Simulation summary

* quartz (silica) in P3221, #154, P-F pair (P_Si–F_O), charge -1, spin 1/2, about C1 symmetry, nucleus: O with 1 Si at 1.61 Å and 1 P at 1.62 Å, 1.62 Å from the atom with the most spin: r2SCAN on HSE06 geometries (remark: this charge is never the stable one) e²qQ/h for ¹⁷O -7.15 MHz, net unpaired spin inside the atomic Voronoi polyhedron 0.027 electrons
* alpha-alumina, Ge dopant on an Al site (Ge_Al), charge -2, spin 1/2, about C3 symmetry, nucleus: O with 4 Al at 1.87 to 1.99 Å, 2.86 Å from the atom with the most spin, mean of 3 alike: r2SCAN on HSE06 geometries (remark: this charge is never the stable one) e²qQ/h for ¹⁷O 2.35 MHz, net unpaired spin inside the atomic Voronoi polyhedron 0.053 electrons
* monoclinic hafnium oxide in P21/c, #14, Mn dopant on a Hf site (Mn_Hf), charge +1, spin 2, about C1 symmetry, nucleus: O with 3 Hf at 2.05 to 2.14 Å, 5.19 Å from the atom with the most spin: r2SCAN on HSE06 geometries (remark: the ground state is unsure; the sign means little, as η is near 1) e²qQ/h for ¹⁷O -1.01 MHz